When a sheet of Zr2TaS6 [C2/m] (1 layer) is calculated with HSE06+D3(BJ) (remark: doubtful: it includes the strain energy of another functional's geometry), the ΔHf is -1.47 eV atom⁻¹.